First-principles data

Formula, Space group, Case, Functional, Remark, Result, experiment
Sc2CoSi2, C2/m, (20-1) surface, r²SCAN, -, vacuum work function 3.2 eV, -
scandium nickel silicide Sc2Ni3Si, "P63/mmc, No. 194", (10-12) slab, RPBE, -, N adsorption energy (RPBE) -0.95 eV, -
intermetallic Zr3NiPt2, "Cmcm, No. 63", "(010) slab, no spin", r²SCAN, -, vacuum work function 3.8 eV, -
actinium magnesium hafnium telluride Ac2MgHfTe6, "P21/c, No. 14", (10-1) slab, r2SCAN+rVV10, may be polar, surface energy γ 0.7 J/m², -
Rb2TeO4, "C2/m, No. 12", -, HSE, -, enthalpy of formation -1.4 eV per atom, -
tungsten rhenium gallium carbide W3ReGa2C, "Fd-3m, No. 227", -, GGA-PBEsol, -, rigidity modulus 103 GPa; tensile modulus 276 GPa, -
zinc iron rhodium oxide Zn2Fe3RhO8, "P4332, No. 212", -, r2SCAN+U, -, rigidity modulus 66 GPa; tensile modulus 177 GPa, -
Mg16GeTe18, "P3, No. 143", -, r2SCAN+rVV10, -, enthalpy of formation -0.9 eV per atom, -
CaHf12PbGe4C6, P-6, -, r²SCAN, -, rigidity modulus 88 GPa; tensile modulus 217 GPa, -
calcium cadmium oxide Ca13Cd4O17, "P4/mmm, No. 123", -, LAK, -, enthalpy of formation -2.7 eV per atom, -
manganese aluminum boride Mn2AlB, "P-6m2, No. 187", -, r²SCAN, -, enthalpy of formation -0.1 eV per atom, -
ordered Ge0.05Si0.95C, "P3m1, No. 156", -, r2SCAN+rVV10, -, rigidity modulus 199 GPa; tensile modulus 463 GPa, -
nickel manganese fluoride NiMnF8, "P-421m, No. 113", -, r2SCAN+rVV10, -, enthalpy of formation -2.1 eV per atom, -
zinc nickel manganese oxide ZnNiMn3O8, "R-3m, No. 166", -, r2SCAN+U, -, rigidity modulus 68 GPa; tensile modulus 172 GPa, -
BAs, "R-3m, No. 166", -, r2SCAN+rVV10, -, bulk modulus K 136 GPa, "BAs (cubic, F-43m): bulk modulus = 148 GPa"
intermetallic Cr4Co2IrPt, "Pmmn, No. 59", -, DFT-LDA, -, net magnetization 0.0 μB per atom, -